According to GGA-PBE, monoclinic Sr<sub>2</sub>HfPbO<sub>6</sub> (C2/m, monoclinic) (remark: doubtful) has a hole eff. mass (directional harmonic avg.) of 2.237 m_e.
At the PBE+D3(BJ) level, trigonal In<sub>4</sub>Ga<sub>4</sub>SSe<sub>7</sub> (P3m1, trigonal) (-1.5% equibiaxial strain in (0001)) shows a hole eff. mass (directional harmonic avg.) of 0.372 m_e, an E<sub>strain</sub> of 3.879 meV atom⁻¹ and a direction-averaged in-plane stress σ<sub>ip</sub> (positive for tension) of -1.484 GPa.
At the LDA level, tetragonal HfZrO<sub>4</sub> (P-4m2, tetragonal) (using the HfTiO<sub>4</sub> cell parameters) (remark: doubtful) shows a hole eff. mass (directional harmonic avg.) of 0.991 m_e.
At the GGA-PBEsol level, monoclinic ZnSc<sub>2</sub>Se<sub>2</sub>Te<sub>2</sub> (C2, monoclinic) shows a hole eff. mass (directional harmonic avg.) of 1.422 m_e.
According to r²SCAN, cubic Li<sub>3</sub>Bi (uniaxially strained by -0.75% along [111]) has a hole eff. mass (directional harmonic avg.) of 0.209 m_e, an E<sub>strain</sub> of 0.289 meV atom⁻¹ and a uniaxial tensile stress (negative in compression) of -0.672 GPa.
At the GGA-PBE level, orthorhombic HfSnO<sub>4</sub> (Pmn2<sub>1</sub>, orthorhombic) (at 20 GPa) shows a hole eff. mass (directional harmonic avg.) of 2.419 m_e.
At the PBE+D3(BJ) level, trigonal Pb<sub>2</sub>BrI<sub>3</sub> (P3m1, trigonal) shows a hole eff. mass (directional harmonic avg.) of 1.093 m_e, a modulus of rigidity (Hill average) of 6.49 GPa, an E<sub>Hill</sub> of 16.87 GPa, an elastic stiffness constant C<sub>11</sub> of 25.27 GPa and an elastic stiffness constant C<sub>12</sub> of 10.89 GPa.
According to mBJ, Zn7S6Se (Imm2) has a hole eff. mass (directional harmonic avg.) of 0.619 m_e.
At the GGA-PBE level, orthorhombic CTi<sub>2</sub>O<sub>6</sub> (C222, orthorhombic) (remark: doubtful) shows a hole eff. mass (directional harmonic avg.) of 2.074 m_e.
At the RPBE level, BaSrHf2O6 (P4/mmm) (on the lattice of BaSrTi2O6) (remark: doubtful) shows a hole eff. mass (directional harmonic avg.) of 1.155 m_e.
According to GGA-PBE, tetragonal KInF<sub>4</sub> (I4/mcm, tetragonal) (remark: doubtful) has a hole eff. mass (directional harmonic avg.) of 3.817 m_e.
At the r2SCAN+D3(BJ) level, tetragonal H<sub>4</sub>ScNF<sub>4</sub> (I4/mcm, tetragonal) (at 2 GPa) (remark: doubtful) shows a hole eff. mass (directional harmonic avg.) of 1.534 m_e.
According to GGA-PBE, Li2TaNbS6 (R3) (-2% biaxial strain in the (0001) plane) has a hole eff. mass (directional harmonic avg.) of 0.638 m_e, an E<sub>strain</sub> of 4.902 meV atom⁻¹ and a direction-averaged in-plane stress σ<sub>ip</sub> (positive for tension) of -1.975 GPa.
At the LDA level, monoclinic NbVO<sub>5</sub> (Cm, monoclinic) shows a hole eff. mass (directional harmonic avg.) of 2.029 m_e.
At the GGA-PBE level, Ge2ZrTiO8 (P2) (-0.75% biaxial strain in the (001) plane) (remark: doubtful) shows a hole eff. mass (directional harmonic avg.) of 3.583 m_e.
According to mBJ, NaLaHf2O6 (I-42m) has a hole eff. mass (directional harmonic avg.) of 1.642 m_e.
According to GGA-PBEsol, CsTlBrF2 (Imm2) has a hole eff. mass (directional harmonic avg.) of 1.060 m_e.
At the mBJ level, AlInO3 (R-3) shows a hole eff. mass (directional harmonic avg.) of 2.551 m_e.
At the revTPSS level, Li2GeTeO6 (R3) shows a hole eff. mass (directional harmonic avg.) of 2.014 m_e.
At the PBE+D3(BJ) level, trigonal WSeTe (P-3m1, trigonal) shows a hole eff. mass (directional harmonic avg.) of 0.949 m_e.
At the rev-vdW-DF2 level, monoclinic GaAl<sub>3</sub>B<sub>2</sub>N<sub>6</sub> (Cm, monoclinic) (remark: doubtful) shows a hole eff. mass (directional harmonic avg.) of 1.186 m_e.
According to r²SCAN, trigonal MgCdZn<sub>2</sub>O<sub>4</sub> (P3m1, trigonal) has a hole eff. mass (directional harmonic avg.) of 0.731 m_e.
At the r2SCAN+rVV10 level, orthorhombic Pb<sub>2</sub>ZrSiO<sub>6</sub> (Amm2, orthorhombic) shows a hole eff. mass (directional harmonic avg.) of 0.495 m_e.
According to LDA, monoclinic Sc<sub>3</sub>InN<sub>4</sub> (C2/m, monoclinic) (-2% equibiaxial strain in (001)) has a hole eff. mass (directional harmonic avg.) of 0.589 m_e.